Computed values

Formula & Space group & System & Functional & Remark & Result \\
\hline
CdNaRbO$_{2}$ & C2/m & - & DFT (r2SCAN) & - & mass density 4.73 g/cc; ΔE vs. competing phases 20 meV per atom; cohesion energy 3.01 eV atom⁻¹ \\
Ga$_{2}$NiCo & Fm$\bar{3}$m & - & DFT (r2SCAN) & - & maximum local magnetic moment 1.18 μB; saturation magnetic polarisation J$_{s}$ 0.33 T; magnitude of the spin polarisation P at the Fermi energy 23 %; FM stabilisation energy against the most favourable competing order 35 meV per magnetic atom \\
Zr$_{8}$N$_{5}$ & P$\bar{4}$m2 & - & DFT (r2SCAN) & - & compression modulus 193 GPa \\
Cr$_{3}$AlMg$_{2}$S$_{8}$ & R$\bar{3}$m & transition: Néel & HSE06 fit to orders, Monte Carlo & - & Néel point from a fit to magnetic orders with the HSE06 hybrid functional 93 K \\
Co$_{2}$Y$_{13}$ & P$\bar{1}$ & - & DFT (r2SCAN) & the magnetic order is undecided & maximum local magnetic moment 0.12 μB; saturation magnetic polarisation J$_{s}$ 0.00 T; magnitude of the spin polarisation P at the Fermi energy 0.00 %; FM stabilisation energy against the most favourable competing order -1 meV per magnetic atom \\
SnNbZr & I4/mmm & - & r2SCAN+DMFT at 600 K with a fixed double counting, paramagnetic & - & PM-state E$_{gap}$ (DMFT) 0.0 eV; m*/m$_{band}$ (DMFT) 1.05; linear specific-heat coefficient γ (DMFT, per f.u.) 4.1 mJ/(mol K²); DMFT instantaneous local magnetic moment 1.701 μB \\
Cu$_{2}$ScP$_{2}$ & P$\bar{3}$m1 & - & DFT (r2SCAN) & - & magnetic moment 0.0 μB/atom \\
orthorhombic iridium monosilicide & - & - & DFT (PBEsol) & - & shear modulus of elasticity 94 GPa; Young's modulus E 248 GPa \\
Ag$_{3}$LiO$_{2}$(0 1 1) & Ibam & - & DFT (r2SCAN) & - & surface energy per unit area 0.9 J/m² \\
CoCu$_{2}$SiO$_{5}$ & C2/m & double counting: fixed, bands: pbesol, kelvin: 600 & PBEsol+DMFT at 600 K with a fixed double counting, paramagnetic & - & PM-state E$_{gap}$ (DMFT) 2.12 eV; largest long-lived local moment along one axis in paramagnetic DMFT 2.83 μB; largest instantaneous local magnetic moment along one axis from DMFT 2.86 μB \\
strontium tellurite & P2$_{1}$/m & - & hybrid DFT (HSE06) & - & theoretical lowest direct bandgap 3.11 eV \\
AlSiTe(0001) & R$\bar{3}$m & - & DFT (r2SCAN) & - & ionization potential 5.1 eV \\